Simulation summary

Crystal, Space group, System, Theory, Remark, Result
CdCl2, -, "S-on-Cl substitution in a sheet, 1/24 substitution", r²SCAN, -, total magnetization of the cell 1 μB; largest on-site spin moment 0.502 μB
HfZr2TiO8, "I-4, tetragonal", "neutral vacant O site (3-fold site), vs. pure elements, 24 atoms/cell", PBE, -, formation energy 5.74 eV
ZrSSe, C2/m, "sheet, 2 layers", LDA, -, ionization potential (IP) 6.06 eV
GeSc2SeTe3, Imm2, "(010) surface, 8.8 Å film", HSE06, -, ionization potential (IP) 4.95 eV
MnSe2O6, "P2_1/c, monoclinic", "Sb-on-Se substitution, with 12.5% antimony", LAK, -, total magnetization of the cell 11 μB; largest on-site spin moment 2.897 μB
Ta2O5(010), "Pmmn, orthorhombic", 19.5 Å thick film, MACE-MPA-0 (machine-learned potential), -, surface energy σ 0.69 J m⁻²
Hf3Ti2MoN6, "Pm, monoclinic", "Cl-on-N substitution (next to 1 Hf, 2 Mo and 3 Ti), with 16.7% chlorine", PBEsol, -, "near-Fermi-level density of states (DOS, window half-width ≈ 0.4 eV) 0.371 states/eV per atom"
CaFI, "P6_3/mmc, hexagonal", -, LDA, doubtful: it includes the strain energy of another functional's geometry, formation energy per atom -2.90 eV atom⁻¹
ZrTiSi2, -, "(100) surface slab, thickness ≈ 7 Å, indices referred to the ordered cell, W substituted for the outermost Ti", PBEsol, -, mean nearest-neighbor separation 2.487 Å; thickness between the outermost atoms 5.798 Å; minimum distance d_min from a substitution site to any atom in the rest of the slab 2.419 Å
MgFe2SnO6, "R3, rhombohedral", -, PBEsol, -, largest on-site spin moment 3.657 μB
SbSeI, "P2_1/c, monoclinic", "neutral I antisite on the Se site, vs. pure elements, 36 atoms/cell", SevenNet-l3i5+D3(BJ) (machine-learned potential), -, formation energy -0.01 eV
K5Te3, "I4/m, tetragonal", "neutral vacant K site (6-fold site), supercell size: 32 atoms, chemical potential limit: K-rich", r²SCAN, doubtful: it includes the strain energy of another functional's geometry, formation energy 2.01 eV
FeTeS, Pmn21, "(100) surface, 3.6 Å film", LAK, doubtful, electron affinity 4.62 eV
InGaPAs(11-20), "P3m1, trigonal", 4.1 Å thick film, HSEsol, -, calculated energy gap 2.40 eV
Hf2N2Se(10-11), "P-3m1, trigonal", 8.4 Å thick film, PBEsol, -, surface energy σ 2.17 J m⁻²
HfSi4C5(100), "I-4, tetragonal", 3.5 Å thick film, SevenNet-0 (machine-learned potential), -, surface energy σ 2.19 J m⁻²